Computed values

Al3GaN4 [P-4m2, no. 115] by PBEsol on HSE06 bands with spin–orbit coupling -> mobility of holes parallel to the basal plane at T = 300 K 36.29 cm²/Vs, μh along c at 300 K 22.71 cm²/Vs, hole mobility parallel to the applied stress at 300 K 22.71 cm²/Vs, average μh normal to the stress axis at 300 K 36.29 cm²/Vs
InN2Sc [R3m, no. 160] by PBEsol on HSE06 bands with spin–orbit coupling -> mobility of holes parallel to the basal plane at T = 300 K 36.38 cm²/Vs, μh along c at 300 K 4.982 cm²/Vs, hole mobility parallel to the applied stress at 300 K 36.38 cm²/Vs, average μh normal to the stress axis at 300 K 20.68 cm²/Vs
BeS2Zn [P-4m2, no. 115] by PBEsol on HSE06 bands with spin–orbit coupling (remark: doubtful) -> mobility of holes parallel to the basal plane at T = 300 K 85.93 cm²/Vs, μh along c at 300 K 90.56 cm²/Vs, hole mobility parallel to the applied stress at 300 K 90.56 cm²/Vs, average μh normal to the stress axis at 300 K 85.93 cm²/Vs
AlBP2 [P-4m2, no. 115] by PBEsol on HSE06 bands with spin–orbit coupling -> mobility of holes parallel to the basal plane at T = 300 K 405.5 cm²/Vs, ⟨μh⟩ in the strained plane (300 K) 396.6 cm²/Vs, 300 K hole mobility in the direction normal to the strained plane 405.5 cm²/Vs
C2HfSi [P3m1, no. 156] by PBEsol on HSE06 bands with spin–orbit coupling -> mobility of holes parallel to the basal plane at T = 300 K 34.40 cm²/Vs, μh along c at 300 K 17.81 cm²/Vs, ⟨μh⟩ in the strained plane (300 K) 34.40 cm²/Vs, 300 K hole mobility in the direction normal to the strained plane 17.81 cm²/Vs
AlInN2 [R-3m, no. 166] by PBEsol on HSE06 bands with spin–orbit coupling -> mobility of holes parallel to the basal plane at T = 300 K 52.16 cm²/Vs, μh along c at 300 K 118.9 cm²/Vs, ⟨μh⟩ in the strained plane (300 K) 52.16 cm²/Vs, 300 K hole mobility in the direction normal to the strained plane 118.9 cm²/Vs
N2SiZn [R3m, no. 160] by PBEsol on HSE06 bands with spin–orbit coupling -> mobility of holes parallel to the basal plane at T = 300 K 63.95 cm²/Vs, μh along c at 300 K 10.16 cm²/Vs, ⟨μh⟩ in the strained plane (300 K) 63.95 cm²/Vs, 300 K hole mobility in the direction normal to the strained plane 10.16 cm²/Vs
wurtzite AlN [P63mc] by PBEsol on HSE06 bands with spin–orbit coupling -> mobility of holes parallel to the basal plane at T = 300 K 26.50 cm²/Vs, μh along c at 300 K 153.4 cm²/Vs, hole mobility parallel to the applied stress at 300 K 26.50 cm²/Vs, average μh normal to the stress axis at 300 K 89.93 cm²/Vs; vs measured: hole mobility 14 cm²/(V s) (wurtzite, highest value), hole mobility 14 cm²/(V s) (298 K), hole mobility 14 cm²/(V s) (wurtzite, 300 K, intrinsic)